Within r2SCAN+rVV10, SiO2 (P21) is found to have a static relative permittivity of 3.6. In experiments on SiO2 (phase not stated), the static permittivity is 3.9.

Within r2SCAN+rVV10, Cs₂SeI₄ (I4/mmm) is found to have a volumetric mass density of 4.40 g/cm3, an energy relative to the most stable decomposition products of 103 meV per atom, an atomization energy per atom of 2.40 eV per atom and an electronic DOS g(EF) of 0.18 per eV per atom.

Within r2SCAN, BaSrGe2O6 (C2/c) is found to have an E_form of -2.47 eV per atom.

Li2CaN2 (I4/mmm) was studied in r2SCAN, where its calculated VBM–CBM gap equals 1.23 eV.

Within HSE06, Mg₂TiS₄ (Cmmm) is found to have a calculated VBM–CBM gap of 1.46 eV.

Within isotropic Eliashberg theory in r2SCAN, Y2P (R-3m) is found to have an isotropic Migdal–Eliashberg critical temperature of 0.0 K.

CaHg₅Zn₂ (Immm) was studied in r2SCAN, where its α_sol (flat surface) equals 26 %, its Q_LSP (−ε′/ε″) at 532 nm equals 0.88, its 532 nm reflectivity equals 70 %, its luminous transmittance in daylight (10 nm film) equals 21 % and its reflectance difference between polarizations at 532 nm equals 16 points.

Within r2SCAN, of the electrons alone, at long wavelengths, TiPN3 (Cc) is found to have a refraction index of 2.512 and a refractive index anisotropy (Δn) of 0.368.

Within HSE06, Lu₂CI₂ (R3̄m) is found to have a calculated minimum vertical gap between the valence and conduction bands of 1.76 eV.

Within r2SCAN, kalsilite (KAlSiO₄) (P6₃) is found to have a net magnetic moment μ of 0.00 μB per atom.

Within r2SCAN, V₆FeIr (Pm3̄) is found to have a net magnetic moment μ of 0.00 μB per atom.

PbGa₂O₄ (Ama2) was studied in HSE06, where its net magnetic moment μ equals 0.00 μB per atom.

Within the Bethe-Salpeter equation (on r2SCAN's bands), RbAuN₄ (I4/mmm) is found to have a BSE-calculated electron–hole binding energy of the lowest-lying spin-singlet exciton of 1.222 eV, a first bright exciton energy above S1 of 0.000 meV, a first bright exciton's total oscillator strength of 1.27 per nm³, an oscillator strength f of the lowest-energy bright exciton, maximized over light polarization of 3.8 per nm³ and an E(S1) − E(T1) of 338.0 meV.

Ca7Mg5Te4O24 (R3) was studied in r2SCAN (remark: without LO-TO splitting), where its highest phonon wavenumber at q = 0 (without LO–TO splitting) equals 770 cm⁻¹.

In2AsP3O12 (P63) was studied in r2SCAN, where its atomic volume equals 13.2 Å3/atom.

Within HSE06, Li4CaSeS2 (R-3m) is found to have a calculated minimum vertical gap between the valence and conduction bands of 4.72 eV, a volumetric mass density of 2.42 g/cm3 and an energy relative to the most stable decomposition products of 9 meV per atom.